formula, space group, case, method, remark, result
ScAl, Pm3̄m, "Pd diffusion via vacancies, Sc-substitutional, in a pair with V_Sc, rich limits at Δμ_i = 0 or zero vacancy formation energy, whichever is reached first, without other compounds", PBEsol on r2SCAN geometries, "the same calculation in r2SCAN missed its lab check; the whole cell distorts, so it may depend on the cell's size; may not be converged with the cell's size; an upper bound; diffusion in real samples may be far faster", "E_a for diffusion, equilibrium c_v, Sc-rich 2.81 eV; E_a for diffusion, equilibrium c_v, Al-rich 1.88 eV"
CH₃CH₂I on Ir(111) with 11.6 preadsorbed F atoms per nm², -, surface cell area 1.03 nm², r2SCAN+rVV10//rev-vdW-DF2, the same calculation in rev-vdW-DF2 missed its lab check on clean surfaces, energy of adsorption (negative = exothermic) -2.72 eV; change in adsorption energy relative to the clean surface (positive = weaker binding) -1.31 eV
bare siloxane-reconstructed α-quartz SiO₂(0001), -, "etch step (*O)3SiF + HF(g) + NH3(g) → (*O)2SiF2 + *OH + NH3(g) (HF breaking the Si-O back bond, with NH3 as the proton's relay; once the site has reacted with 1 HF), 1.44 nm² surface cell", transition-state theory on HSE06-D3(BJ)//r2SCAN+rVV10, r2SCAN+rVV10 missed its lab check on barriers; the products lie above the transition state, log₁₀ of the surface reaction rate constant k (s⁻¹) from the adsorbed state at 25 °C 6.0; log₁₀ of the surface reaction rate constant k (s⁻¹) from the adsorbed state at 250 °C 8.1; log₁₀ of the surface reaction rate constant k (s⁻¹) from the adsorbed state at 600 °C 9.3
4H-SiC, P63mc, "interstitial C next to interstitial H, net spin 0 μB at charge +1 and 1 μB at charge 0", HISS + one-dimensional multiphonon theory with HSE06 coupling, "depends on where the coupling is taken; such values missed their lab check badly, and real capture can be far faster", hole capture cross section by direct multiphonon emission at 300 K for the defect in charge state 0 1.5e-19 cm²
H-terminated Si(110) except at the reaction site, -, "reaction AsH2C(CH3)3(g) → AsHC(CH3)3* + H* (dissociative adsorption) at two top atoms that face each other across a trough (bare Si and bare Si), 1.25 nm² surface cell", r2SCAN+rVV10, that state lies past the path's highest saddle, ZPE shift of the initial-state adsorption energy (before reaction) 0.02 eV
monoclinic HfO2, P21/c, "C on O's site next to Y on Hf's site, charge +2, at a 3-fold site of O, C1 symmetry, local vibrational mode: the 2nd highest of 2, mainly a stretch of O-C", PBEsol at r2SCAN's lattice, "its lab check passed, but had no case like this", harmonic vibrational frequency 914 1/cm
Ga dangling bond with three N back-bonds plus an added H atom near the interface between Si₃N₄ and the polar faces of GaN, -, "0.6 Å from the Si₃N₄/Ga-face GaN(0001) interface (interface 1), on the GaN side", HISS, one site in one model; a metastable level in HSE06; a lower structure may be missing; the passivant doesn't stay bonded at the defect; a form with H as a separate proton is probably lower; the defect moves or rebonds away from this site; the same calculation in HSE06 missed its lab check, defect transition level (-1/-2) above E_V of GaN 1.52 eV
"hydroxylated α-Al2O3(0001), with 15.3 bridging OH per nm²", -, "O atom (in C4H13AlNO; bonded to H and Al; accepting an H bond from O) of the adsorbed product of the step O-AlH2(NEtMe2)* + H2O → O-AlH(OH)(NEtMe2)* + H2 (earlier: AlH3(NEtMe2) binds at O-H and loses H as H2), coverage 0.73 per nm²", PBEsol ΔSCF on r2SCAN+rVV10 geometries, not checked against measurements; the product may have lower forms, O 1s core-level shift with respect to O bound to 2 H atoms in gaseous H₂O -4.97 eV